Simulation summary

r²SCAN gives monoclinic Al6In2N4Sb3As (space group Cm) (remark: doubtful: it includes the strain energy of another functional's geometry) a ΔH_f of -0.4 eV/atom.